Calculated properties

Te on the Se site (site 2 of 2) in Ti3S4Se2 in P3m1, #156 (on 1 of 8 sublattice sites) was studied in r²SCAN+D3(BJ), where its substitution energy E_sub equals 0.7 eV. Within HSE06 hybrid DFT, CaY8 (110) in I4/mmm, #139 (slab thickness = 7.5 Å) is found to have an electron work function of 2.7 eV. Within BEEF-vdW, Ru substituting for Ti in TiAu4 in C2/m (1 in 6) (remark: doubtful: it includes the strain energy of another functional's geometry) is found to have a substitution energy E_sub of 2.8 eV. Within WC, a neutral In vacancy defect in Rb2TlInO4 in P2/m, #10 (32-atom host supercell) is found to have a M_tot per cell of 3 Bohr magnetons and a largest single-site spin moment (m_max) of 0.282 Bohr magnetons. Ga on the As site in Sc4AsS4 in I4/m, #87 (on 1 of 4 sublattice sites) was studied in v2-sregTM, where its average DOS within approximately ±0.4 eV of the Fermi level equals 0.354 states/eV per atom. Within DFT (PBEsol), Ta on the Ba site in EuGe2-type BaSi2 (on 1 of 9 sublattice sites) is found to have a substitution energy E_sub of 2.9 eV. Within SevenNet-l3i5 (machine-learned potential), BaSr3Sb2O in I4mm, #107 is found to have a lowest optical phonon frequency at Γ (imaginary shown as negative) of 48.07 cm^-1. SrMgAu2Ge2 in P-3m1, #164 was studied in PET-MAD-S 1.6 (machine-learned potential), where its elastic stiffness constant C44 equals 17.46 GPa, its Voigt-Reuss-Hill Poisson ratio ν_VRH equals 0.342, its longitudinal wave velocity of the polycrystalline aggregate equals 3.413 km s⁻¹, its polycrystalline shear wave velocity equals 1.672 km s⁻¹ and its elastic-constant Debye temperature T_D equals 201.9 K. Ca3LaGe2 in Pmc2_1, #26 was studied in PET-MAD-S 1.6 (machine-learned potential), where its lowest optical phonon frequency at Γ (imaginary shown as negative) equals 59.21 cm^-1. Within r2SCAN meta-GGA, a neutral Ga interstitial in La2IrPt3Ga4 in P-4m2, #115 (30-atom supercell, elemental reference states) is found to have a defect formation enthalpy ΔH_f of 1.6 eV. A neutral Se vacancy defect (site 1 of 2) in Ga2SSe2 in Cc, #9 (30-atom host supercell) was studied in optB88-vdW, where its calculated maximum bandgap in the neighbourhood of the Fermi energy equals 1.380 eV and its calculated E_gap (HOMO-LUMO) equals 1.380 eV. Within PET-OMat-S (machine-learned potential), a neutral Al-on-Ta antisite (site 2 of 2) in Ta2MoAlN2 in P21/m (24-atom cell, from the pure elements) is found to have a defect formation enthalpy ΔH_f of 0.6 eV. Ni on the Pd site in ZrPdAl5 in P4/mmm, #123 (on 1 of 4 sublattice sites) was studied in HSE06 hybrid DFT, where its substitution energy E_sub equals 0.5 eV. FeIr2 in P-3m1, #164 was studied in HSE06 hybrid DFT (remark: doubtful: it includes the strain energy of another functional's geometry), where its ΔH_f equals -0.1 eV atom⁻¹. A neutral In vacancy defect (site 2 of 3) in In3Ga3As4Sb2 in Pmm2, #25 (24-atom supercell, elemental reference states) was studied in r²SCAN+rVV10, where its defect formation enthalpy ΔH_f equals 2.4 eV. Within PBEsol+DMFT, MgYCo3Cu in R3m is found to have a maximum dynamically screened moment of a d shell in the paramagnetic state of 0.732 Bohr magnetons, a max. d-shell μ_inst of 1.544 Bohr magnetons and a quasiparticle mass enhancement factor m*/m_b of 2.475. A neutral C vacancy defect in V2CS in R-3m, #166 (28-atom supercell, elemental reference states) was studied in MACE-MPA-0 (machine-learned potential), where its defect formation enthalpy ΔH_f equals 1.5 eV. Within WC, Ge substituting for As (site 4 of 6) in Ga3Al5As6Sb2 in R3m (16.7% Ge) is found to have a calculated E_gap (HOMO-LUMO) of 0.000 eV. Within r²SCAN+D3(BJ)-ATM, SrMg2O3 (010) in Immm, #71 (slab thickness = 6.2 Å) is found to have a surface energy σ of 1.3 J m⁻². Within r²SCAN+rVV10, Si on the P site in InGaPSb in P3m1, #156 (on 1 of 9 sublattice sites) is found to have a substitution energy E_sub of 1.4 eV. Ge substituting for Al (site 3 of 4) in CdAl4As4S in R3m (1 in 16) was studied in r2SCAN meta-GGA (remark: doubtful: the moment doesn't fit the electron count, so bands are partly filled on this k-mesh), where its M_tot per cell equals 0.625 Bohr magnetons and its largest single-site spin moment (m_max) equals 0.107 Bohr magnetons. Within HSE06 hybrid DFT, Li2PbGeSe4 (100) in I-42m, #121 (slab thickness = 6.8 Å) is found to have a surface energy σ of 0.3 J m⁻². Within HISS+SOC, TaNi2Al3 (110) in P4/mmm, #123 (slab thickness = 6.1 Å) is found to have a calculated E_g of 0.0 eV. Within r2SCAN meta-GGA, neutral Zr on the Au site (next to 5 Au, 1 Sc and 4 Zr) in ScZr2Au6 in C2/m, #12 (27-atom host supercell) is found to have an average DOS within approximately ±0.4 eV of the Fermi level of 0.526 states/eV per atom.